DFT results

## antiperovskite MgCCo3 (space group Pm-3m), spins ferromagnetic
LDA results
DOS within ~0.4 eV of EF: 0.952 states/eV per atom
DOS spin polarization near EF: -26.69 %
maximum atom-resolved spin moment: 0.348 μ_B

## skutterudite iron triantimonide
r²SCAN results
DOS within ~0.4 eV of EF: 0.481 states/eV per atom
DOS spin polarization near EF: -83.65 %
maximum atom-resolved spin moment: 1.207 μ_B